the RP-type layered perovskite Ca5Zr4O13 (orthorhombic Cmc2_1, stress-free, axes of the undistorted Ruddlesden-Popper cell, a ≤ b) was studied in PBEsol on r2SCAN+rVV10 geometries (remark: not checked against measurements), where its a-axis Born effective charge averaged over the O atoms equals -2.71 e, its mean Born effective charge Z*bb of O equals -2.70 e and its ⟨Z*cc⟩ of O equals -2.61 e. 8-formula-unit perovskite BaTiO3 supercell with 2 K for Ba and 2 Nb for Ti (Cm structure, one quasi-random supercell, no external stress, pseudo-cubic axes a, b, c from shortest to longest) was studied in PBEsol on r2SCAN+rVV10 geometries (remark: not checked against measurements), where its a-axis Born effective charge averaged over the O atoms equals -3.10 e, its mean Born effective charge Z*bb of O equals -3.10 e and its ⟨Z*cc⟩ of O equals -2.87 e. (Bi, Sc) co-substituted perovskite CaTiO3 (4 Bi on Ca sites and 4 Sc on Ti sites per 8 formula units) (unstressed Cc phase, one quasi-random configuration, a ≤ b ≤ c in the pseudocubic frame) was studied in PBEsol on r2SCAN+rVV10 geometries (remark: not checked against measurements), where its a-axis Born effective charge averaged over the O atoms equals -2.85 e, its mean Born effective charge Z*bb of O equals -2.85 e and its ⟨Z*cc⟩ of O equals -2.86 e. (Na, Ta) co-substituted perovskite CaTiO3 (1 Na on Ca sites and 1 Ta on Ti sites per 8 formula units) (SG P1, 1 SQS cell, unstressed, pc axes a ≤ b ≤ c) was studied in PBEsol on r2SCAN+rVV10 geometries (remark: not checked against measurements), where its a-axis Born effective charge averaged over the O atoms equals -3.08 e, its mean Born effective charge Z*bb of O equals -3.06 e and its ⟨Z*cc⟩ of O equals -3.02 e. Within PBEsol on r2SCAN+rVV10 geometries, a (100) superlattice of anatase TiO2 and SnO2 (3 and 1 cation planes in turn, stress-free, space group Pmma, the ideal anatase cell's axes) (remark: not checked against measurements) is found to have an a-axis Born effective charge averaged over the O atoms of -2.93 e, a mean Born effective charge Z*bb of O of -2.83 e and a ⟨Z*cc⟩ of O of -2.60 e. Within PBEsol on r2SCAN+rVV10 geometries, a periodic anatase TiO2/HfO2 (001) heterostructure (2/1 cation-plane stacking, zero stress, C2/c, ideal anatase axes a ≤ b) (remark: not checked against measurements) is found to have an a-axis Born effective charge averaged over the O atoms of -2.92 e, a mean Born effective charge Z*bb of O of -2.92 e and a ⟨Z*cc⟩ of O of -2.67 e. Within PBEsol on r2SCAN+rVV10 geometries, indium- and chlorine-doped TiO2 anatase (1 In in place of titanium and 1 Cl in place of oxygen in 16 formula units) (most stable configuration found, fully relaxed, Pm symmetry, ideal anatase axes, a ≤ b) (remark: not checked against measurements) is found to have an a-axis Born effective charge averaged over the O atoms of -3.23 e, a mean Born effective charge Z*bb of O of -2.97 e, a ⟨Z*cc⟩ of O of -2.81 e, an a-axis Born effective charge averaged over the Cl atoms of -0.46 e, a mean Born effective charge Z*bb of Cl of -2.40 e and a ⟨Z*cc⟩ of Cl of -0.79 e. rock-salt CaO with 8 Ba for Ca in 16 formula units (one quasi-random cell, stress-free, space group P1, pseudocubic axes a ≤ b ≤ c) was studied in PBEsol on r2SCAN+rVV10 geometries (remark: not checked against measurements), where its a-axis Born effective charge averaged over the O atoms equals -2.55 e, its mean Born effective charge Z*bb of O equals -2.56 e and its ⟨Z*cc⟩ of O equals -2.52 e. a cell of 16 SrO formula units in the NaCl structure with 8 Ba substituting for Sr (SG P1, 1 SQS cell, unstressed, pc axes a ≤ b ≤ c) was studied in PBEsol on r2SCAN+rVV10 geometries (remark: not checked against measurements), where its a-axis Born effective charge averaged over the O atoms equals -2.61 e, its mean Born effective charge Z*bb of O equals -2.61 e and its ⟨Z*cc⟩ of O equals -2.61 e. Within PBEsol on r2SCAN+rVV10 geometries, a cell of 16 CaO formula units in the NaCl structure with 2 Mg substituting for Ca (one quasi-random cell, stress-free, space group Fmmm, pseudocubic axes a ≤ b ≤ c) (remark: not checked against measurements) is found to have an a-axis Born effective charge averaged over the O atoms of -2.33 e, a mean Born effective charge Z*bb of O of -2.33 e and a ⟨Z*cc⟩ of O of -2.33 e.